Computed values

Within DFT (r2SCAN), interstitial O near the interface of SiO2 on 4H-SiC(11-20) (0.8 Å into the amorphous SiO2 from interface 1, bonded to 2 Si at charge +1, bonded to 2 Si at charge -2) (remark: one site in one model; shallow levels aren't counted; its rebonding leaves an atom further out short of a bond; the defect moves or rebonds away from this site; its depth differs with its charge) is found to have a stable charge state at the VBM of 4H-SiC of -1 e and an equilibrium defect charge with E_F aligned to the bottom of the conduction band of 4H-SiC of -2 e.